Simulation summary

ωB97X-D3(BJ) predicts that gaseous GeH3F⁻ (doublet, anion of: fluorogermane) (remark: the ion is at best metastable) has a zero point energy (ZPE) of 0.577 eV, a lowest harmonic wavenumber ν̃_min of 379 1/cm and a highest vibrational frequency in the harmonic approximation of 1990 1/cm.
ωB97X-D3(BJ) gives gaseous SiF3(O2CH)⁻ (doublet, anion of: trifluoro(formato)silane) a zero point energy (ZPE) of 0.875 eV, a lowest harmonic wavenumber ν̃_min of 83 1/cm and a highest vibrational frequency in the harmonic approximation of 2975 1/cm.
ωB97X-D3(BJ) predicts that gaseous ZnCl2(PMe3)⁺ (doublet, in loosely held pieces, cation of: dichloro(trimethylphosphine)zinc) has a zero point energy (ZPE) of 3.161 eV.
ωB97X-D3(BJ) gives gaseous Cu(O2CH)⁻ (doublet, rearranged, anion of: (formato)copper) a zero point energy (ZPE) of 0.603 eV, a lowest harmonic wavenumber ν̃_min of 84 1/cm and a highest vibrational frequency in the harmonic approximation of 2838 1/cm.